DFT results

Y2Rh3Cu (No. 166)
functional: MS2
total magnetic moment per atom: 0.00 μB per atom

Ba2AuP (Cmcm)
functional: r2SCAN+rVV10
bulk modulus: 33 GPa

Sc2ZrMo2C5 (No. 160)
functional: r2SCAN meta-GGA
crystal density: 6.25 g/cc
energy above the lowest-energy combination of other phases: 47 meV atom⁻¹
atomisation energy per atom: 6.83 eV/atom
electronic density of states at the Fermi level N(EF): 0.45 per eV per atom

AlVO4 (No. 63)
functional: r2SCAN+U
volume: 10.8 A^3/atom

Gd2Fe3Ni7 (P2/m), (10-3) surface
functional: r2SCAN meta-GGA
specific surface energy: 2.02 J m-2

AlRe3O12 (No. 15), (001) slab
functional: r2SCAN meta-GGA
specific surface energy: 0.38 J m-2

La2ZnSnO6 (No. 14)
functional: HSE06 hybrid DFT
computed Eg (direct): 4.74 eV
crystal density: 7.07 g/cc
energy above the lowest-energy combination of other phases: 35 meV atom⁻¹

LiInSb4 (F222)
functional: r2SCAN+rVV10
heat of formation: -0.19 eV/atom

Al2SiTe (No. 122), temperature: 300
functional: r2SCAN meta-GGA
κL along c at 300 K (r2SCAN-BTE): 14.78 W/mK
r2SCAN isotope effect P = (κ_pure − κ_nat)/κ_nat on the lattice thermal conductivity at 300 K: 5.1 %

Pt2GaSn (No. 194)
functional: r2SCAN meta-GGA
bulk modulus: 153 GPa

MgPdO2 (No. 131), temperature: 300, grain: 20
functional: Boltzmann equation in PET-MAD, on a structure that the potential relaxed and DFT didn't
coherence fraction κC/κL at 300 K (MLIP, BTE): 0.53 %
MLIP-BTE ratio of four-phonon to total scattering for heat-conducting modes at T = 300 K: 7.1 %
MFP below which phonons contribute 50% of κ_lat at 300 K (ML potential, BTE): 74.3 nm
lattice thermal conductivity along the a axis at 300 K from the Boltzmann transport equation with a machine learning interatomic potential: 60.69 W/mK
MLIP-based phonon thermal conductivity in the b direction at 300 K from Boltzmann transport theory: 60.69 W/mK
lattice thermal conductivity along the c axis at 300 K (BTE, MLIP): 27.62 W/mK

Ni2Al3Si (No. 160)
functional: r2SCAN meta-GGA
shear modulus: 60 GPa
tensile modulus: 158 GPa

InTiS2 (P63/mmc)
functional: r2SCAN meta-GGA
heat of formation: -1.19 eV/atom

TlGeTe2 (P21/c), (010) surface
functional: r2SCAN+rVV10
specific surface energy: 0.25 J m-2

Li4Au2InSn (No. 115)
functional: r2SCAN meta-GGA
width of the transparency window above the lowest plasmon: 0.00 eV
width of the hyperbolic energy window: 0.00 eV
chroma C*: 61
L*: 90
a* (CIE 1976 L*a*b*): -10
b* value: 60

PbBi2S4 (No. 166), NSP calculation
functional: r2SCAN meta-GGA
computed Eg (direct): 1.28 eV

K12Al2O5 (No. 216)
functional: r2SCAN meta-GGA
remark: the magnetic order is undecided
largest local moment: 0.12 μB
spontaneous magnetization: 0.00 T
abs((N_↑ − N_↓)/(N_↑ + N_↓)) at EF: 12 %

LaVO4 (I41/a)
functional: r2SCAN meta-GGA
crystal density: 5.22 g/cc
atomisation energy per atom: 6.60 eV/atom

Mg4Al11Ge4BN20 (No. 1), (10-1) slab
functional: r2SCAN meta-GGA
specific surface energy: 1.89 J m-2

PbGeTeSe (No. 160)
functional: r2SCAN with spin-orbit coupling
VB-edge spin splitting Δv from r2SCAN: 309 meV
linear spin-splitting coefficient at the valence band maximum (r2SCAN): 2.37 eV Å
Rashba character of the spin texture around the valence band maximum in r²SCAN: 100 %
r2SCAN share of the spin texture along one axis near the VBM: 50 %
overall weight of one spin axis in the VB-edge spin texture with the r2SCAN meta-GGA: 50 %

Na4PdAu3 (No. 229)
functional: r2SCAN meta-GGA
total magnetic moment per atom: 0.00 μB per atom

2H-CuScO2 (P63/mmc), temperature: 300
functional: r2SCAN meta-GGA
κL along c at 300 K (r2SCAN-BTE): 33.40 W/mK
r2SCAN lattice thermal conductivity to linear CTE ratio κL/α at 300 K: 6.40 MW/m

TiTaC2 (I41/amd)
functional: r2SCAN meta-GGA
crystal density: 9.86 g/cc
energy above the lowest-energy combination of other phases: -3 meV atom⁻¹
atomisation energy per atom: 7.87 eV/atom
electronic density of states at the Fermi level N(EF): 0.27 per eV per atom

Mg3Rh4Al (No. 166), (0001) slab
functional: r2SCAN meta-GGA
specific surface energy: 2.07 J m-2